First-principles data

Ca3P4O13 in C2/c by r²SCAN → P–O nearest-neighbor distance 1.49 Å, Ca–O nearest-neighbor distance 2.31 Å